Simulation summary

r²SCAN run on Sc-Mn-Al compound ScMnAl [Amm2, No. 38] finished: electronic density of states at the Fermi level N(EF) = 0.62 per eV per atom
r²SCAN run on YAgInSn [Pmmm] finished: plasma frequency ωp = 5.63 eV, vF,rms = 9.58 ×10⁵ m/s, ρλ = 15.5 ×10⁻¹⁶ Ω m², lowest plasma frequency ωp = 5.32 eV, Drude plasma energy (maximum over directions) = 5.78 eV, ρλ product along the best axis = 13.7 ×10⁻¹⁶ Ω m²
r²SCAN run on Rh-Mn-In compound Rh2MnIn [P4/mmm, No. 123] finished: mean imaginary part of the interband dielectric function from 800 to 2500 nm = 24
r2SCAN+rVV10 shifted to the HSE06 gap run on Rb2CuCl3 [Pnma] finished: a-axis refractive index at 589 nm = 1.69, refractive index along the b axis at 589 nm = 1.72, index of refraction along c at a wavelength of 589 nm = 1.69